* ZrSnS4 (I-4): MACE-MPA-0 (machine-learned potential) (remark: doubtful: it relaxed to a cell whose proportions differ from the given one's by over 8%) volume per atom 35 Å³ per atom